Computed values

With rev-vdW-DF2, we obtain for an ordered monolayer of the carboxylic acid C13H26O2 (R-COOH → RCOO* + ½ H2, R = dodecyl) on bare Al(111) (4.15 molecules per nm², 2 per cell) (remark: not checked against measurements; a thicker slab binds a little more weakly) an average reaction energy per adsorbate (uncoated surface and gas as reference, negative = favourable) of -2.72 eV and a monolayer formation energy per unit area from the uncoated surface and the gas (negative if favourable) of -11.3 eV/nm².
Calculations on an ordered monolayer of the phosphonic acid C4H11O3P (R-PO(OH)2 → RPO3H* + H*, R = butyl, H* on a surface anion) on clean monoclinic ZrO<sub>2</sub>(001) (3.73 molecules per nm², 1 per cell) with BEEF-vdW on rev-vdW-DF2 geometries (remark: not checked against measurements; the surface may rebuild to a lower form) yield an average reaction energy per adsorbate (uncoated surface and gas as reference, negative = favourable) of -2.57 eV.
Calculations on an ordered monolayer of the silanetriol C4H12O3Si (O-H* + R-Si(OH)3 → O-Si(OH)2R* + H2O, R = butyl) on Si(111), with one OH on each top Si atom (3.13 molecules per nm², 2 per cell) with rev-vdW-DF2 (remark: not checked against measurements; the silanes aren't cross-linked) yield an average reaction energy per adsorbate (uncoated surface and gas as reference, negative = favourable) of -1.24 eV and a monolayer formation energy per unit area from the uncoated surface and the gas (negative if favourable) of -3.9 eV/nm².
Calculations on an ordered monolayer of the amine C18H39N (R-NH2 → RNH2*, R = octadecyl) on bare Ta(110) surface (4.35 molecules per nm², 1 per cell) with BEEF-vdW on rev-vdW-DF2 geometries (remark: not checked against measurements) yield an average reaction energy per adsorbate (uncoated surface and gas as reference, negative = favourable) of -2.03 eV and a substrate workfunction (WF) before SAM deposition of 5.01 eV.
With rev-vdW-DF2, we obtain for an ordered monolayer of the phosphonic acid C10H6F17O3P (R-PO(OH)2 → RPO3H* + ½ H2, R = 1H,1H,2H,2H-perfluorodecyl) on bare WC(0001), ending in W (3.42 molecules per nm², 1 per cell) (remark: not checked against measurements) an average reaction energy per adsorbate (uncoated surface and gas as reference, negative = favourable) of -3.34 eV, a monolayer formation energy per unit area from the uncoated surface and the gas (negative if favourable) of -11.4 eV/nm² and a substrate workfunction (WF) before SAM deposition of 5.12 eV.
Calculations on an ordered monolayer of C6H6O (R-OH → RO* + ½ H2, R = phenyl) on bare Ir(111) surface (3.93 molecules per nm², 2 per cell) with rev-vdW-DF2 (remark: not checked against measurements; a thicker slab probably binds a little more strongly; a ring has leant over, and binds through its carbons) yield an average reaction energy per adsorbate (uncoated surface and gas as reference, negative = favourable) of -0.95 eV and a monolayer formation energy per unit area from the uncoated surface and the gas (negative if favourable) of -3.7 eV/nm².
With r2SCAN+rVV10 on rev-vdW-DF2 geometries, we obtain for an ordered monolayer of the thiol C8H18S (R-SH → RS* + H*, R = octyl, H* on a surface anion) on adsorbate-free α-Al<sub>2</sub>O<sub>3</sub>(1-102) (2.74 molecules per nm², 2 per cell) (remark: not checked against measurements) an average reaction energy per adsorbate (uncoated surface and gas as reference, negative = favourable) of -2.04 eV.
Calculations on an ordered monolayer of the thiol C11H22S (R-SH → RS* + ½ H2, R = undec-10-enyl) on bare Ni(111) (5.5 molecules per nm², 2 per cell) with BEEF-vdW on rev-vdW-DF2 geometries (remark: not checked against measurements) yield an average reaction energy per adsorbate (uncoated surface and gas as reference, negative = favourable) of -1.84 eV and a substrate workfunction (WF) before SAM deposition of 5.28 eV.
With optB88-vdW on rev-vdW-DF2 geometries, we obtain for an ordered monolayer of the thiol C6H6S (R-SH → RS* + ½ H2, R = phenyl) on bare (100) surface of TiC (3.06 molecules per nm², 2 per cell) (remark: not checked against measurements) an average reaction energy per adsorbate (uncoated surface and gas as reference, negative = favourable) of -1.25 eV.
With r2SCAN+rVV10 on rev-vdW-DF2 geometries, we obtain for an ordered monolayer of the sulfonic acid C6H6O3S (R-SO3H → RSO3* + H*, R = phenyl, H* on a surface anion) on bare (100) surface of MgO (3.79 molecules per nm², 2 per cell) (remark: not checked against measurements) an average reaction energy per adsorbate (uncoated surface and gas as reference, negative = favourable) of -2.61 eV.
Calculations on an ordered monolayer of the phosphonic acid C4H11O3P (R-PO(OH)2 → RPO3H* + ½ H2, R = butyl) on bare Ti(0001) surface (4.49 molecules per nm², 1 per cell) with BEEF-vdW on rev-vdW-DF2 geometries (remark: not checked against measurements; r2SCAN+rVV10's magnetism here may be an artefact; without spin, though the layer may be magnetic) yield an average reaction energy per adsorbate (uncoated surface and gas as reference, negative = favourable) of -3.61 eV.
With BEEF-vdW on rev-vdW-DF2 geometries, we obtain for an ordered monolayer of the phosphonic acid C8H19O3P (R-PO(OH)2 → RPO3* + H2, R = octyl) on bare Pt(111) (4.28 molecules per nm², 2 per cell) (remark: not checked against measurements) an average reaction energy per adsorbate (uncoated surface and gas as reference, negative = favourable) of 0.23 eV and a substrate workfunction (WF) before SAM deposition of 5.92 eV.
With rev-vdW-DF2, we obtain for an ordered monolayer of the phosphonic acid C10H6F17O3P (R-PO(OH)2 → RPO3* + H2, R = 1H,1H,2H,2H-perfluorodecyl) on bare Au(111) surface (2.29 molecules per nm², 1 per cell) (remark: not checked against measurements; without the herringbone reconstruction) an average reaction energy per adsorbate (uncoated surface and gas as reference, negative = favourable) of 0.56 eV, a monolayer formation energy per unit area from the uncoated surface and the gas (negative if favourable) of 1.3 eV/nm² and a substrate workfunction (WF) before SAM deposition of 5.48 eV.
Calculations on an ordered monolayer of the alcohol C12H26O (R-OH → RO* + H*, R = dodecyl, H* on a surface anion) on bare wurtzite ZnO(10-10) (3.98 molecules per nm², 2 per cell) with optB88-vdW on rev-vdW-DF2 geometries (remark: not checked against measurements; protons moved, so the layer isn't quite the equation's product) yield an average reaction energy per adsorbate (uncoated surface and gas as reference, negative = favourable) of -2.79 eV.
With r2SCAN+rVV10 on rev-vdW-DF2 geometries, we obtain for an ordered monolayer of the alkene C14H28 (C-H* + R-CH=CH2 → C-CH2CH2R*, R = dodecyl) on H-terminated diamond(111), with one H on each top C atom (3.65 molecules per nm², 1 per cell) (remark: not checked against measurements) an average reaction energy per adsorbate (uncoated surface and gas as reference, negative = favourable) of -1.29 eV.
Calculations on an ordered monolayer of the carboxylic acid C13H23F3O2 (R-COOH → RCOO* + ½ H2, R = 12,12,12-trifluorododecyl) on bare Cu(100) surface (3.94 molecules per nm², 1 per cell) with optB88-vdW on rev-vdW-DF2 geometries (remark: not checked against measurements) yield an average reaction energy per adsorbate (uncoated surface and gas as reference, negative = favourable) of -2.45 eV.
Calculations on an ordered monolayer of the amine C18H39N (R-NH2 → RNH2*, R = octadecyl) on bare W<sub>2</sub>N(001) crystallizing in the tetragonal β-Mo<sub>2</sub>N type (5.46 molecules per nm², 1 per cell) with r2SCAN+rVV10 on rev-vdW-DF2 geometries (remark: not checked against measurements; the uncoated surface has a lower, rebuilt form) yield an average reaction energy per adsorbate (uncoated surface and gas as reference, negative = favourable) of -2.80 eV.
Calculations on an ordered monolayer of the alkyne C12H5F17 (R-C≡CH → RCC* + ½ H2, R = 1H,1H,2H,2H-perfluorodecyl) on bare Ag(111) (2.78 molecules per nm², 1 per cell) with BEEF-vdW on rev-vdW-DF2 geometries (remark: not checked against measurements) yield an average reaction energy per adsorbate (uncoated surface and gas as reference, negative = favourable) of -0.53 eV and a substrate workfunction (WF) before SAM deposition of 4.65 eV.
With BEEF-vdW on rev-vdW-DF2 geometries, we obtain for an ordered monolayer of the sulfonic acid C4H10O3S (R-SO3H → RSO3* + H*, R = butyl, H* on a surface anion) on bare RuO2(110) (5.1 molecules per nm², 2 per cell) (remark: not checked against measurements; r2SCAN+rVV10's magnetism here may be an artefact; not every molecule is bonded to the surface; without spin, though the layer may be magnetic) an average reaction energy per adsorbate (uncoated surface and gas as reference, negative = favourable) of -1.60 eV.
Calculations on an ordered monolayer of the amine C10H6F17N (R-NH2 → RNH2*, R = 1H,1H,2H,2H-perfluorodecyl) on hexagonal La<sub>2</sub>O<sub>3</sub>, clean (0001) surface (3.74 molecules per nm², 2 per cell) with optB88-vdW on rev-vdW-DF2 geometries (remark: not checked against measurements) yield an average reaction energy per adsorbate (uncoated surface and gas as reference, negative = favourable) of -1.91 eV.
With BEEF-vdW on rev-vdW-DF2 geometries, we obtain for an ordered monolayer of the carboxylic acid C19H38O2 (R-COOH → RCOO* + ½ H2, R = octadecyl) on bare (110) surface of NiAl (4.33 molecules per nm², 1 per cell) (remark: not checked against measurements) an average reaction energy per adsorbate (uncoated surface and gas as reference, negative = favourable) of -2.57 eV and a substrate workfunction (WF) before SAM deposition of 4.90 eV.
Calculations on an ordered monolayer of the carboxylic acid C11H5F17O2 (R-COOH → RCOO* + ½ H2, R = 1H,1H,2H,2H-perfluorodecyl) on bare Rh(111) surface (3.22 molecules per nm², 2 per cell) with rev-vdW-DF2 (remark: not checked against measurements) yield an average reaction energy per adsorbate (uncoated surface and gas as reference, negative = favourable) of -1.46 eV, a monolayer formation energy per unit area from the uncoated surface and the gas (negative if favourable) of -4.7 eV/nm² and a substrate workfunction (WF) before SAM deposition of 5.45 eV.
With r2SCAN+rVV10 on rev-vdW-DF2 geometries, we obtain for an ordered monolayer of the amine C6H7N (R-NH2 → RNH2*, R = phenyl) on bare CoSi2(111), ending in a Si-Co-Si trilayer (4.1 molecules per nm², 2 per cell) (remark: not checked against measurements; not every molecule is bonded to the surface) an average reaction energy per adsorbate (uncoated surface and gas as reference, negative = favourable) of -1.00 eV.
With BEEF-vdW on rev-vdW-DF2 geometries, we obtain for an ordered monolayer of the amine C4H11N (R-NH2 → RNH2*, R = butyl) on bare β-Mo<sub>2</sub>N(001) (3.69 molecules per nm², 2 per cell) (remark: not checked against measurements; r2SCAN+rVV10's magnetism here may be an artefact; the uncoated surface has a lower, rebuilt form) an average reaction energy per adsorbate (uncoated surface and gas as reference, negative = favourable) of -1.04 eV.
Calculations on an ordered monolayer of the carboxylic acid C19H38O2 (R-COOH → RCOO* + H*, R = octadecyl, H* on a surface anion) on bare (10-10) surface of GaN (4.06 molecules per nm², 2 per cell) with r2SCAN+rVV10 on rev-vdW-DF2 geometries (remark: not checked against measurements) yield an average reaction energy per adsorbate (uncoated surface and gas as reference, negative = favourable) of -4.76 eV.
With rev-vdW-DF2, we obtain for an ordered monolayer of the silanetriol C12H25F3O3Si (O-H* + R-Si(OH)3 → O-Si(OH)2R* + H2O, R = 12,12,12-trifluorododecyl) on 4H-SiC(0001) slab whose top Si atoms each carry one OH (4.07 molecules per nm², 1 per cell) (remark: not checked against measurements; on the hexagonally stacked one of this polytype's two terraces; the silanes aren't cross-linked) an average reaction energy per adsorbate (uncoated surface and gas as reference, negative = favourable) of -1.34 eV and a monolayer formation energy per unit area from the uncoated surface and the gas (negative if favourable) of -5.4 eV/nm².
With r2SCAN+rVV10 on rev-vdW-DF2 geometries, we obtain for an ordered monolayer of the sulfonic acid C10H5F17O3S (R-SO3H → RSO3* + H*, R = 1H,1H,2H,2H-perfluorodecyl, H* on a surface anion) on bare rutile SnO2(110) (3.11 molecules per nm², 2 per cell) (remark: not checked against measurements; sensitive to the slab's thickness) an average reaction energy per adsorbate (uncoated surface and gas as reference, negative = favourable) of -3.70 eV.
With rev-vdW-DF2, we obtain for an ordered monolayer of the alcohol C12H26O (R-OH → RO* + H*, R = dodecyl, H* on a surface anion) on bare tetragonal SrTiO3(001), SrO-ended (3.3 molecules per nm², 1 per cell) (remark: not checked against measurements) an average reaction energy per adsorbate (uncoated surface and gas as reference, negative = favourable) of -2.20 eV and a monolayer formation energy per unit area from the uncoated surface and the gas (negative if favourable) of -7.3 eV/nm².
Calculations on an ordered monolayer of the carboxylic acid C8H8O2 (R-COOH → RCOO* + H*, R = benzyl, H* on a surface anion) on clean anatase TiO<sub>2</sub>(101) surface (3.45 molecules per nm², 2 per cell) with r2SCAN+rVV10 on rev-vdW-DF2 geometries (remark: not checked against measurements) yield an average reaction energy per adsorbate (uncoated surface and gas as reference, negative = favourable) of -1.94 eV.
Calculations on an ordered monolayer of the thiol C6H5F9S (R-SH → RS* + ½ H2, R = 1H,1H,2H,2H-perfluorohexyl) on bare Co(0001) surface (3.81 molecules per nm², 2 per cell) with r2SCAN+rVV10 on rev-vdW-DF2 geometries (remark: not checked against measurements) yield an average reaction energy per adsorbate (uncoated surface and gas as reference, negative = favourable) of -2.24 eV and a substrate workfunction (WF) before SAM deposition of 5.12 eV.
Calculations on an ordered monolayer of the amine C4H11N (R-NH2 → RNH2*, R = butyl) on bare Ru(10-10) surface (3.49 molecules per nm², 2 per cell) with BEEF-vdW on rev-vdW-DF2 geometries (remark: not checked against measurements) yield an average reaction energy per adsorbate (uncoated surface and gas as reference, negative = favourable) of -1.13 eV and a substrate workfunction (WF) before SAM deposition of 4.95 eV.
Calculations on an ordered monolayer of the amine C4H11N (R-NH2 → RNH2*, R = butyl) on uncoated rutile-phase GeO<sub>2</sub>(110) (3.74 molecules per nm², 2 per cell) with rev-vdW-DF2 (remark: not checked against measurements; sensitive to the slab's thickness) yield an average reaction energy per adsorbate (uncoated surface and gas as reference, negative = favourable) of -1.80 eV and a monolayer formation energy per unit area from the uncoated surface and the gas (negative if favourable) of -6.7 eV/nm².